First-principles data

Q: What does r2SCAN meta-GGA give for Rh3PtZn4 (R-3m) (remark: metallic, and in good metals electrons carry most of the heat)?
A: The B/G is 2.37, the longitudinal speed of sound is 5.12 km/s, the speed of sound (transverse waves) is 2.66 km/s, the average elastic wave velocity vm is 2.98 km/s, the ΘD is 372 K and the minimum lattice contribution to the thermal conductivity is 1.0 W m⁻¹ K⁻¹.

Task: estimate the r2SCAN meta-GGA result for HfZr2In (P4/mmm, No. 123).
Answer: n(Hf 5d) per atom summed over filled states 3.0, occupied Hf 5d band center relative to the Fermi level -1.46 eV, n(Zr 4d) per atom summed over filled states 3.1, occupied Zr 4d band center relative to the Fermi level -1.46 eV, n(In 5s) per atom summed over filled states 1.1 and occupied In 5s band center relative to the Fermi level -6.37 eV

Q: What does r2SCAN+U+rVV10 give for K6Co3Br14 (P3, No. 143)?
A: The n(K 3p) per atom summed over filled states is 6.0, the occupied K 3p band center relative to the Fermi level is -11.95 eV, the n(Co 3d) per atom summed over filled states is 7.3, the occupied Co 3d band center relative to the Fermi level is -3.31 eV, the n(Br 4p) per atom summed over filled states is 5.6 and the occupied Br 4p band center relative to the Fermi level is -1.39 eV.

Task: estimate the r2SCAN meta-GGA result for InGa6Sn (Amm2, No. 38).
Answer: plasma energy 8.60 eV, Fermi velocity vF (rms) 12.4 ×10⁵ m/s, bulk resistivity × electron mean free path 8.67 ×10⁻¹⁶ Ω m², minimum unscreened plasma frequency 8.40 eV, maximum Drude plasma frequency 8.97 eV and resistivity scaling figure of merit ρλ for the best axis 8.21 ×10⁻¹⁶ Ω m²